Simulation summary

an O vacancy with added NH near the interface of amorphous HfO2 on amorphous In2O3 (2.0 Å into the amorphous HfO2 from interface 1) was studied in DFT-HSE06 (remark: one site in one model; one charge is only metastable; the passivant doesn't stay bonded at the defect; includes a wider rearrangement of the stack; this method missed its lab check), where its +2/+1 CTL referenced to the VBM of amorphous In<sub>2</sub>O<sub>3</sub> equals 2.39 eV.